formula & system & theory & remark & result \\
\hline
a-InGaO (In:Ga = 3:1) & O atom (bonded to 2 In and 1 Ga at 1.85 to 2.20 Å), defect-free, quenched sample 3 & r²SCAN with semicore states & such values missed their lab check; a learned potential made the glass & NQCC C_Q for ¹⁷O 4.82 MHz \\
InGaZnO$_{4}$ (amorphous, low density, 5.53 g/cm³) & O atom (bonded to 1 In, 1 Ga and 2 Zn at 1.91 to 2.23 Å), defect-free, quenched sample 4 & LAK on r²SCAN geometries & such values missed their lab check; a learned potential made the glass & NQCC C_Q for ¹⁷O 1.74 MHz \\
a-InGaO (In:Ga = 1:5) & O atom (bonded to 1 In and 2 Ga; 3.47 Å from the defect) at interstitial H (charge -1; as a hydroxyl; nearest metals Ga at 2.4 Å, Ga at 2.4 Å, In at 2.5 Å, In at 2.6 Å and Ga at 3.0 Å) & r2SCAN meta-GGA & such values missed their lab check; a learned potential made the glass; metals trap two of the electrons, and in HSE06 such forms are almost never as stable as charge +1 & NQCC C_Q for ¹⁷O 5.93 MHz; quadrupolar asymmetry parameter η$_{Q}$ 0.49 \\
amorphous In-Zn oxide (In:Zn = 1:1) & O atom (bonded to 4 Zn; 2.34 Å from the defect) at interstitial H (charge +1; as a hydroxyl; nearest metals Zn at 2.5 Å, Zn at 2.6 Å, Zn at 2.6 Å, Zn at 2.7 Å and Zn at 2.7 Å) & r2SCAN meta-GGA & such values missed their lab check; a learned potential made the glass; the structure isn't a minimum in HSE06; includes a lasting rearrangement of the glass & NQCC C_Q for ¹⁷O 1.98 MHz; quadrupolar asymmetry parameter η$_{Q}$ 0.56 \\
a-InGaO (In:Ga = 1:1) & O atom (bonded to 3 Ga at 1.85 to 1.91 Å), defect-free, quenched sample 2 & LAK on r²SCAN geometries & such values missed their lab check; a learned potential made the glass & NQCC C_Q for ¹⁷O 5.54 MHz \\
amorphous InGaZnO_x (In/Ga/Zn molar ratio 2/1/1) & O atom (bonded to 2 In, 1 Ga and 1 Zn; 2.75 Å from the defect) at interstitial H (charge +1; as a hydroxyl; nearest metals In at 2.6 Å, Ga at 2.6 Å, In at 2.7 Å, Ga at 2.8 Å and In at 2.8 Å) & HSE06 on r²SCAN geometries & such values missed their lab check; a learned potential made the glass & NQCC C_Q for ¹⁷O -3.01 MHz \\
amorphous InGaZnO_x (In/Ga/Zn molar ratio 1/1/4) & O atom (bonded to 1 Ga and 3 Zn; 2.72 Å from the defect) at an O vacancy holding one H (charge -1; as H on metal; the missing O was bonded to 1 In, 1 Ga and 2 Zn; nearest metals Zn at 1.6 Å, In at 1.6 Å, Zn at 2.1 Å, Zn at 2.4 Å and Ga at 2.9 Å) & HSE06 on r²SCAN geometries & such values missed their lab check; a learned potential made the glass; it may ionize in a larger cell; metals trap two of the electrons, and in HSE06 such forms are almost never as stable as charge +1 & NQCC C_Q for ¹⁷O -2.70 MHz \\
amorphous InGaZnO_x (In/Ga/Zn molar ratio 1/2/1) & O atom (bonded to 2 Ga and 1 Zn; 2.57 Å from the defect) at interstitial H (charge +1; as a hydroxyl; nearest metals Zn at 2.4 Å, In at 2.6 Å, In at 2.6 Å, Ga at 2.9 Å and Ga at 3.0 Å) & LAK on r²SCAN geometries & such values missed their lab check; a learned potential made the glass & NQCC C_Q for ¹⁷O 4.69 MHz \\
amorphous In$_{2}$O$_{3}$ (a-In$_{2}$O$_{3}$) & O atom (bonded to 3 In; 3.55 Å from the defect) at interstitial H (charge +1; as a hydroxyl; nearest metals In at 2.7 Å, In at 2.7 Å, In at 2.8 Å, In at 3.1 Å and In at 3.3 Å) & r2SCAN meta-GGA & such values missed their lab check; a learned potential made the glass; includes a lasting rearrangement of the glass & NQCC C_Q for ¹⁷O 5.51 MHz; quadrupolar asymmetry parameter η$_{Q}$ 0.19 \\
amorphous In-Ga-Zn oxide (In:Ga:Zn = 5:1:6) & O atom (bonded to 2 In and 2 Zn; 3.27 Å from the defect) at interstitial H (charge -1; as a hydroxyl; nearest metals In at 2.5 Å, In at 2.6 Å, Zn at 2.6 Å, Zn at 2.7 Å and In at 2.9 Å) & r2SCAN meta-GGA & such values missed their lab check; a learned potential made the glass; it may ionize in a larger cell; metals trap two of the electrons, and in HSE06 such forms are almost never as stable as charge +1; includes a lasting rearrangement of the glass & NQCC C_Q for ¹⁷O -3.03 MHz; quadrupolar asymmetry parameter η$_{Q}$ 0.47 \\
amorphous In-Ga-Zn oxide (In:Ga:Zn = 4:1:1) & O atom (bonded to 3 In and 1 Ga; 2.73 Å from the defect) at interstitial H (charge -1; as H on metal; nearest metals Zn at 1.6 Å, In at 1.8 Å, In at 3.0 Å, Ga at 3.2 Å and In at 3.2 Å) & HSE06 on r²SCAN geometries & such values missed their lab check; a learned potential made the glass; usually not the lowest form at this charge & NQCC C_Q for ¹⁷O 2.84 MHz \\
amorphous InGaZnO_x (In/Ga/Zn molar ratio 2/3/1) & O atom (bonded to 2 In and 1 Ga; 3.29 Å from the defect) at interstitial H (charge -1; as H on metal; nearest metals In at 1.8 Å, In at 2.1 Å, Ga at 2.9 Å, In at 3.0 Å and Ga at 3.4 Å) & LAK on r²SCAN geometries & such values missed their lab check; a learned potential made the glass; usually not the lowest form at this charge & NQCC C_Q for ¹⁷O 4.11 MHz \\
amorphous In-Ga-Zn oxide (In:Ga:Zn = 1:3:2) & O atom (bonded to 3 Ga and 1 Zn at 1.86 to 2.38 Å), defect-free, quenched sample 3 & r2SCAN meta-GGA & such values missed their lab check; a learned potential made the glass & NQCC C_Q for ¹⁷O 3.31 MHz; quadrupolar asymmetry parameter η$_{Q}$ 0.53 \\